Formula; Symmetry; Case; Functional; Average DOS within approximately ±0.2 eV of the Fermi level [states/eV per atom]
Cu3Zn2Al; Cmmm; with the lattice vectors of Au3Zn2Al; DFT (LDA); 0.242
Ti4AuSiN2; P-6m2; -; HSE12s+SOC; 0.317